Simulation summary

| Formula | Space group | Case | Theory | Remark | Energy of formation [eV] |
|---|---|---|---|---|---|
| Al2NP | R3m, no. 160 | neutral N vacancy (VN), 28-atom supercell, elemental reference states | DFT (PBEsol) | - | 3.5 |
| 4H-zinc sulfide | - | neutral F in an interstitial position (F(i)), +2.4% biaxial (0001) strain, 32-atom supercell, S-rich conditions | DFT (PBE) | - | -0.6 |
| W2Mo2SSe7 | Cm | neutral Li interstitial, 24-atom cell, from the pure elements | rev-vdW-DF2 | doubtful: it includes the strain energy of another functional's geometry | -0.2 |
| PdSeS | P2_1/c, no. 14 | neutral S vacancy (VS), 24-atom supercell, elemental reference states | DFT (PBEsol) | - | 2.2 |
| silicon phosphide | - | neutral P vacancy (VP) (site 2 of 3) in a sheet, 36-atom supercell, Si-rich conditions | DFT-LDA | doubtful: it includes the strain energy of another functional's geometry | 2.2 |
| Nb6AlSiC4 | P-6m2, no. 187 | neutral Nb vacancy (VNb) (site 1 of 3), 48-atom supercell, elemental reference states | PET-OMAD-S (machine-learned potential) | - | 3.8 |
| 6H-silicon carbide | P6_3mc, no. 186 | neutral C vacancy (VC) (site 3 of 3), 48-atom supercell, C-rich conditions | DFT (PBE) | - | 4.0 |
| Al2CS | Cm, no. 8 | neutral Al vacancy (VAl) (4-fold site), biaxial ε_∥ = -1.6%, (11-20) plane in the ordered lattice's basis, cell size 32 atoms, μ_i at pure-element values | SCAN | doubtful: it includes the strain energy of another functional's geometry | 3.8 |
| zinc silicon nitride | R3m, no. 160 | neutral N vacancy (VN) (next to 1 Si), 28-atom supercell, elemental reference states | DFT (PBEsol) | - | 1.9 |
| ordered Zr0.5Ti0.5N | R-3m, no. 166 | neutral O in an interstitial position (O(i)), 32-atom supercell, elemental reference states | MACE-MPA-0 (machine-learned potential) | - | 0.8 |
| ordered GaAs0.25Sb0.75 | Amm2, no. 38 | neutral As vacancy (VAs), 32-atom supercell, elemental reference states | PBE+D3(BJ) | doubtful: it includes the strain energy of another functional's geometry | 2.9 |
| ordered Sc0.5Ga0.5N | P3m1, no. 156 | neutral Ga-on-Sc antisite defect (GaSc), 36-atom supercell, elemental reference states | DFT (PBEsol) | - | 2.2 |
| ordered Ge0.1Si0.9 | R3m, no. 160 | neutral Si vacancy (VSi) (site 1 of 9), 30-atom supercell, Ge-rich conditions | DFT (PBEsol) | - | 3.5 |
| Ga2CO | P3m1, no. 156 | neutral Li in an interstitial position (Li(i)), 36-atom supercell, elemental reference states | DFT (PBEsol) | - | -0.6 |
| Y2CoGa8 | P4/mmm, no. 123 | neutral Ga self-interstitial (Ga(i)), 33-atom supercell, elemental reference states | SevenNet-0 (machine-learned potential) | doubtful | 0.1 |
| Ge7C | P-3m1, no. 164 | neutral Ge self-interstitial (Ge(i)), 48-atom supercell, Ge-rich conditions | PET-MAD-S 1.6 (machine-learned potential) | - | -0.1 |
| ordered Sc0.5In0.5Co3N | P4/mmm, no. 123 | neutral Sc vacancy (VSc), 40-atom supercell, elemental reference states | SevenNet-0 (machine-learned potential) | - | 2.0 |
| ordered W0.5Mo0.5S1.5Se0.5 | P3m1, no. 156 | neutral S vacancy (VS) (site 6 of 6), 36-atom supercell, elemental reference states | PBE+D3(BJ) | - | 3.6 |
| GST124 | - | neutral Te vacancy (VTe) (next to 3 Ge and 3 Sb) in a sheet, 28-atom supercell, elemental reference states | MACE-MPA-0 (machine-learned potential) | - | 1.3 |
| ordered HfSn0.5Si0.5O4 | I-4m2, no. 119 | neutral Hf vacancy (VHf) (4-fold site), 24-atom supercell, elemental reference states | DFT (PBEsol) | - | 17.4 |
| MgCdZnO3 | P2_1, no. 4 | neutral Zn-on-Cd antisite defect (ZnCd), 24-atom supercell, elemental reference states | SevenNet-0 (machine-learned potential) | - | -0.8 |
| C15 TaV2 | - | neutral H in an interstitial position (H(i)), 24-atom supercell, V-rich conditions | WC | doubtful: it includes the strain energy of another functional's geometry | -0.9 |
| ordered Sn0.25Ge0.125Si0.625 | Pmm2, no. 25 | neutral Ge-on-Si antisite defect (GeSi) (next to 1 Ge, 2 Si and 1 Sn), 32-atom supercell, elemental reference states | DFT (PBEsol) | - | -0.1 |
| defect chalcopyrite cadmium gallium selenide | - | neutral Se vacancy (VSe), (001) biaxial strain ε = +3%, 35-atom cell, relative to the pure elements | DFT-LDA | doubtful: it includes the strain energy of another functional's geometry | 2.6 |
| ordered Al0.25In0.75Sb0.25As0.75 | R3m, no. 160 | neutral As-on-In antisite defect (AsIn), 32-atom supercell, elemental reference states | DFT (PBEsol) | - | 1.3 |
| vacancy-ordered double perovskite Cs2MoCl6 | Fm-3m | neutral Mo vacancy, 36-atom cell, from the pure elements | DFT (PBE) | - | 6.6 |
| ordered InAl0.5Ga0.5O3 | R3, no. 146 | neutral In-on-Ga antisite defect (InGa), 40-atom supercell, elemental reference states | PBEsol+D3 | doubtful: it includes the strain energy of another functional's geometry | 0.5 |
| zinc-blende zirconium carbide | F-43m, no. 216 | neutral O in an interstitial position (O(i)), 32-atom supercell, C-rich conditions | DFT (PBE) | - | -1.8 |
| CuGaAl | F-43m, no. 216 | neutral Cu-on-Ga antisite defect (CuGa), 24-atom supercell, elemental reference states | r2SCAN+D4 | doubtful: it includes the strain energy of another functional's geometry | 0.7 |
| antiperovskite Ti3TlC | - | neutral C vacancy (VC), 35-atom supercell, elemental reference states | PET-OMAD-S (machine-learned potential) | - | 2.6 |
| ordered Si0.75Ge0.25O2 | C2, no. 5 | neutral O vacancy (VO) (site 2 of 4), 24-atom supercell, elemental reference states | optB86b-vdW | doubtful: it includes the strain energy of another functional's geometry | 5.2 |
| GeSi3 | P-4m2 | neutral Ge-on-Si antisite (next to 4 Si), 32-atom cell, Ge-rich | revPBE | doubtful: it includes the strain energy of another functional's geometry | 0.2 |